First-principles data

| formula | system | functional | remark | F 1s binding energy (referenced to the vacuum level of the adsorbate-free surface, calibrated to one measured line) [eV] |
|---|---|---|---|---|
| aminated monoclinic HfO2(001), with 3.8 bridging NH2 and 3.8 bridging OH per nm² | F atom (bonded to Hf of the surface; accepting an H bond from N; one of 2 alike) of reacted XeF2 (split into Xe (with no bond to the surface) and 2 × F (on Hf)), coverage 0.95 per nm² | PBEsol ΔSCF on r²SCAN+rVV10 geometries | its lab check passed, but had no case like this; the surface is metastable, as it has a lower form; other products may be lower | 687.82 |